Calculated properties

Q: What does HSE give for CrSi2 (Fddd, orthorhombic) (+3% biaxial strain in the (001) plane)?
A: The calculated smallest direct gap is 1.135 eV, the energy relative to the unstrained cell is 20.76 meV/atom and the mean in-plane stress, positive in tension is 9.014 GPa.
In the lab, unstrained CrSi2 (P6222) shows a smallest direct gap of 0.67 eV (optical absorption).

Q: What does r2SCAN+rVV10 give for SnGeO2 (P4/nmm) (-1% uniaxial strain along [100])?
A: The calculated smallest direct gap is 2.256 eV.

Task: estimate the DD-RSH-CAM result for NaAlS2 (C2/c, monoclinic) (on the lattice of InAlS2).
Answer: calculated smallest direct gap 5.134 eV

Q: What does HSE give for SrAl4O7 (C2/c) (-2% uniaxial strain along [010])?
A: The calculated smallest direct gap is 5.662 eV.
In the lab, SrAl4O7 (C2/c) shows an optical gap of 5.11 eV (powder, doped with 15% Dy3+, combustion synthesis, UV absorption).